H/Si(100)-(2×1) (1 ML, one H per dimer atom), Mo atom (in ClMoO2; bonded to 2 O and Cl, and to Si of the surface) of the adsorbed product of the step Si-H* + MoO2Cl2 → Si-MoO2Cl* + HCl, surface coverage 0.85 nm⁻²; r2SCAN on r2SCAN+rVV10 geometries (remark: the product may have lower forms; less sure, as electrons probably drifted into a level that the hole pulls down); final-state Bader charge of Mo, including the core-hole charge: 1.58 e; adsorbate Bader electron gain in the core-hole state (overstates charge transfer): 0.87
clean NiSi(010) slab (Miller indices referred to the Pnma cell with b shortest), Mo atom (bonded to 2 O and 2 Cl, and to 2 Si and 2 Ni of the surface) of intact adsorbed MoO2Cl2, surface coverage 0.89 nm⁻²; r2SCAN on r2SCAN+rVV10 geometries (remark: the thin slab distorts; the surface is metastable, as it has a lower form); Bader effective charge of molybdenum in the ground state: 1.56 e; final-state Bader charge of Mo, including the core-hole charge: 1.14 e; adsorbate Bader electron gain in the core-hole state (overstates charge transfer): 1.25
bare Mo(110), surface Mo atom (bonded to H and 10 Mo, and to 2 C of the adsorbate; level with the adsorbate-free surface's top heavy atom) beside the adsorbed product of the step Cu(acac)2 → Cu(acac)* + acac*, coverage 0.89 per nm²; r2SCAN on r2SCAN+rVV10 geometries (remark: the product may have lower forms); Bader effective charge of molybdenum in the ground state: 0.15 e; final-state Bader charge of Mo, including the core-hole charge: -0.30 e
clean W(110) surface, Mo atom (in Cl4Mo; bonded to 4 Cl, and to 2 W of the surface) of the adsorbed product of the step MoCl5 → MoCl4* + Cl*, surface coverage 0.88 nm⁻²; r2SCAN on r2SCAN+rVV10 geometries (remark: the product may have lower forms); Bader effective charge of molybdenum in the ground state: 0.80 e; final-state Bader charge of Mo, including the core-hole charge: 0.47 e; adsorbate Bader electron gain in the core-hole state (overstates charge transfer): 1.19
single interstitial Mo atom in a-Ni60Nb40, seeded in the largest open-volume sites and relaxed, site-averaged; DFT-r2SCAN (remark: a learned potential made the glass); Bader charge of Mo at the transition state of the easiest hop: 0.10 e; atomic volume of Mo from Bader analysis, saddle point of the easiest hop: 16.2 Å3; magnetic moment of Mo at the saddle point of the jump with the lowest migration barrier: 0.0 μB; first-neighbor distance of Mo at the saddle of the hop with the lowest activation energy: 2.39 Å
one Mo atom on free-standing monolayer 1H-MoSe2 with one Se vacancy in the upper face, where it lands from below; r2SCAN+rVV10; net Bader charge of Mo: 0.74 e; Hirshfeld-partitioned spin magnetization on Mo: 4.07 μB; total magnetisation: 6 μB; distance of closest approach between Mo and Se atoms: 2.57 Å; minimum Mo-Mo distance: 3.20 Å
TiAlN2 in I41/amd, Mo on Al's site, an ordered alloy; DFT-r2SCAN; Mo Bader charge: 1.35 e; μ(Mo): 0.0 μB; Ω_rel: 3.3 Å3; shortest molybdenum-nitrogen distance: 2.12 Å
Mo on W's site in amorphous WN, mean over sites; DFT-r2SCAN (remark: a learned potential made the glass); net Bader charge of Mo: 1.31 e; Bader atomic volume of Mo: 12.9 Å3; Mo magmom: 0.0 μB; d_min(Mo–X), X = any neighbouring atom: 2.04 Å
Mo at an Zr site in a-ZrB2, site-averaged; DFT-r2SCAN (remark: a learned potential made the glass); net Bader charge of Mo: 0.64 e; Bader atomic volume of Mo: 15.5 Å3; Mo magmom: 0.0 μB; d_min(Mo–X), X = any neighbouring atom: 2.29 Å
amorphous SiO2 surface at a coverage of 4.1 OH per nm², Mo atom (in a molecule with no bond to the surface; bonded to 4 N) of intact adsorbed Mo(NMe2)4, surface coverage 0.69 nm⁻²; r2SCAN on r2SCAN+rVV10 geometries (remark: one small patch, and a learned potential made the glass; the surface is metastable, as it has a lower form; at best metastable, as a reacted form is lower); Bader effective charge of molybdenum in the ground state: 1.80 e; final-state Bader charge of Mo, including the core-hole charge: 1.59 e; adsorbate Bader electron gain in the core-hole state (overstates charge transfer): 0.08
one extra Mo atom in porous carbon-doped silicon oxide (SiCOH) with two methyl groups for each three Si, 0 charge state, average over supercells; DFT-r2SCAN (remark: the glass is a bond-switching model; a saddle is unconfirmed); Bader charge of molybdenum (Mo) at the saddle point of the diffusion hop: 0.56 e; net spin moment at the migration saddle point: 4 μB; dNN(Mo) at the migration transition state: 1.83 Å; host strain energy at the saddle point of the hop: 4.43 eV
one Mo atom on free-standing graphene with a four-atom hole (one C and its three neighbours) whose 6 rim atoms each carry one H, where it lands; r2SCAN+rVV10; net Bader charge of Mo: 0.90 e; Hirshfeld-partitioned spin magnetization on Mo: 3.51 μB; total magnetisation: 4 μB; distance of closest approach between Mo and C atoms: 2.13 Å
one Mo atom on a free-standing octahedral (1T) HfSe2 monolayer missing one Se atom from the upper face and a nearest Se atom from the lower face, relaxed adsorption geometry; r2SCAN+rVV10; net Bader charge of Mo: -0.06 e; Hirshfeld-partitioned spin magnetization on Mo: 0.57 μB; total magnetisation: 0 μB; distance of closest approach between Mo and Hf atoms: 2.56 Å; distance of closest approach between Mo and Se atoms: 2.60 Å
clean Co(0001) surface, Mo atom (in Cl4Mo; bonded to 4 Cl, and to 5 Co of the surface) of reacted MoCl5 (split into Cl4Mo (on Co) and Cl (on Co)), surface coverage 1.19 nm⁻²; r2SCAN on r2SCAN+rVV10 geometries (remark: other products may be lower); Bader effective charge of molybdenum in the ground state: 1.25 e; final-state Bader charge of Mo, including the core-hole charge: 0.91 e; site-resolved Mo spin moment in the electronic ground state: 1.18 μB; site-resolved Mo spin moment after core-hole creation: 1.75 μB; adsorbate Bader electron gain in the core-hole state (overstates charge transfer): 1.17
pristine am-InGaZnO4 surface, Mo atom (bonded to 6 F, and to O of the surface) of intact adsorbed MoF6, surface coverage 0.86 nm⁻²; r2SCAN on r2SCAN+rVV10 geometries (remark: one small patch, and a learned potential made the glass; partly dissociated, with a bond stretched by over 18%; a bond of the surface opens; less sure, as electrons probably drifted into a level that the hole pulls down); final-state Bader charge of Mo, including the core-hole charge: 2.73 e; adsorbate Bader electron gain in the core-hole state (overstates charge transfer): 0.75
bare wurtzite ZnO(10-10) surface, Mo atom (in ClMoO2; bonded to 2 O and Cl, and to 2 O of the surface) of the adsorbed product of the step MoO2Cl2 → MoO2Cl* + Cl*, surface coverage 0.75 nm⁻²; r2SCAN on r2SCAN+rVV10 geometries (remark: the product may have lower forms; less sure, as electrons probably drifted into a level that the hole pulls down); final-state Bader charge of Mo, including the core-hole charge: 2.26 e; adsorbate Bader electron gain in the core-hole state (overstates charge transfer): 0.71
Al3Sc in Pm-3m, Mo dopant on a Sc site (MoSc); DFT-r2SCAN; Mo Bader charge: -1.25 e; μ(Mo): 0.0 μB; Ω_rel: -10.7 Å3; shortest molybdenum-aluminum distance: 2.84 Å
single interstitial Mo atom in a-TiO2, +3 charge state, average over supercells; DFT-r2SCAN (remark: a learned potential made the glass; charge or spin leaves the guest in some cells; an electronic state is unsure); Bader charge of molybdenum (Mo) at the saddle point of the diffusion hop: 2.16 e; net spin moment at the migration saddle point: 2.3 μB; dNN(Mo) at the migration transition state: 1.90 Å; host strain energy at the saddle point of the hop: 7.51 eV
Mo adatom on a free-standing 1T-PtSe2 monolayer containing a single top-layer Se vacancy, adsorbed from above; r2SCAN+rVV10; net Bader charge of Mo: 1.03 e; Hirshfeld-partitioned spin magnetization on Mo: 2.01 μB; total magnetisation: 2 μB; distance of closest approach between Mo and Pt atoms: 2.48 Å
single interstitial Mo atom in a-Hf41Si11N48, seeded in the largest open-volume sites and relaxed, site-averaged; DFT-r2SCAN (remark: a learned potential made the glass); Bader charge of Mo at the transition state of the easiest hop: 0.45 e; atomic volume of Mo from Bader analysis, saddle point of the easiest hop: 17.7 Å3; magnetic moment of Mo at the saddle point of the jump with the lowest migration barrier: 0.3 μB; first-neighbor distance of Mo at the saddle of the hop with the lowest activation energy: 2.11 Å
Si0.5Ge0.5(100)-(2×1):H with one H per dimer atom, Mo atom (in ClMoO2; bonded to 2 O and Cl, and to Si of the surface) of the adsorbed product of the step Si-H* + MoO2Cl2 → Si-MoO2Cl* + HCl, surface coverage 0.82 nm⁻²; r2SCAN on r2SCAN+rVV10 geometries (remark: one random arrangement of the alloy; the product may have lower forms; less sure, as electrons probably drifted into a level that the hole pulls down); final-state Bader charge of Mo, including the core-hole charge: 1.58 e; adsorbate Bader electron gain in the core-hole state (overstates charge transfer): 0.89
clean Cu(111) surface, Mo atom (bonded to 6 F) of intact adsorbed MoF6, surface coverage 1.14 nm⁻²; r2SCAN on r2SCAN+rVV10 geometries; Bader effective charge of molybdenum in the ground state: 2.82 e; final-state Bader charge of Mo, including the core-hole charge: 2.43 e; site-resolved Mo spin moment in the electronic ground state: -0.93 μB; site-resolved Mo spin moment after core-hole creation: -2.04 μB; adsorbate Bader electron gain in the core-hole state (overstates charge transfer): 1.30
clean m-ZrO2(-111), Mo atom (bonded to 2 O and 2 Cl, and to 2 O of the surface) of intact adsorbed MoO2Cl2, surface coverage 0.75 nm⁻²; r2SCAN on r2SCAN+rVV10 geometries (remark: at best metastable, as a reacted form is lower; less sure, as electrons probably drifted into a level that the hole pulls down); final-state Bader charge of Mo, including the core-hole charge: 2.27 e; adsorbate Bader electron gain in the core-hole state (overstates charge transfer): 0.55
bare cubic TaN(100), distorted, Mo atom (bonded to 6 C) of intact adsorbed Mo(CO)6, coverage 0.65 per nm²; r2SCAN on r2SCAN+rVV10 geometries (remark: the thin slab distorts; the surface is metastable, as it has a lower form); Bader effective charge of molybdenum in the ground state: 1.31 e; final-state Bader charge of Mo, including the core-hole charge: 0.95 e; adsorbate Bader electron gain in the core-hole state (overstates charge transfer): 0.89